Computed values

compound, symmetry, case, functional, Voronoi spin population of the atom [electrons], d contribution to the site's PAW-sphere spin magnetisation [electrons]
monoclinic HfO2, P21/c, "Ca on Hf's site next to interstitial Cu, charge +2, spin 1/2, about C1 symmetry, nucleus: Cu with 4 O at 1.80 to 1.83 Å, 1 Ca at 2.56 Å and 1 Hf at 2.60 Å, part of the defect, 3.86 Å from the atom with the most spin", DFT-HSE06, -0.001, -0.001